DFT results

* monoclinic hafnia, Nb atom occupying a Hf lattice site next to a Si atom occupying a Hf lattice site, charge 0, C1 symmetry, atom: the defect's Si, with 4 O as neighbours: r2SCAN meta-GGA on-site force constant along the stiffest axis (all other atoms fixed) 40.1 eV/Å², on-site IFC (intermediate axis, other atoms fixed) 37.0 eV/Å², minimum principal value of the onsite force-constant tensor Φii (all other atoms clamped) 26.5 eV/Å²
* 4H-silicon carbide, Mg atom occupying a Si lattice site next to a Si-on-C antisite, 4H polytype, charge +3, Cs symmetry, atom: the defect's Si, with 4 C, 1 Mg and 3 Si as neighbours: r2SCAN meta-GGA on-site force constant along the stiffest axis (all other atoms fixed) 32.2 eV/Å², on-site IFC (intermediate axis, other atoms fixed) 28.6 eV/Å², minimum principal value of the onsite force-constant tensor Φii (all other atoms clamped) 23.7 eV/Å²